## LiYS2 in P4/mmm
GGA-PBEsol results
lowest optical phonon at the zone centre (negative if imaginary): 92.78 cm⁻¹

## InGa4P4Sb in R3m
r²SCAN results
lowest optical phonon at the zone centre (negative if imaginary): 39.52 cm⁻¹

## B3As2Sb in No. 115
r²SCAN results
lowest optical phonon at the zone centre (negative if imaginary): 95.85 cm⁻¹

## Li2Hg2PSb in R3m
SevenNet-0 (machine-learned potential) results
remark: doubtful: it relaxed to a cell whose proportions differ from the given one's by over 8%
lowest optical phonon at the zone centre (negative if imaginary): 29.81 cm⁻¹

## ordered Ga0.6Al0.4As0.2Sb0.8 in No. 44, +1.5% uniaxial strain along [010]
GGA-PBEsol results
lowest optical phonon at the zone centre (negative if imaginary): 44.82 cm⁻¹

## L12 CdPt3
SG4 results
remark: doubtful: differences from other cells or methods may come from unequal k-meshes, smearings or other settings
lowest optical phonon at the zone centre (negative if imaginary): 118.5 cm⁻¹

## L21 SnCuRh2
HSE results
lowest optical phonon at the zone centre (negative if imaginary): 180.4 cm⁻¹

## ZrPtCoAl in F-43m
HISS results
remark: not the ground state
lowest optical phonon at the zone centre (negative if imaginary): 149.2 cm⁻¹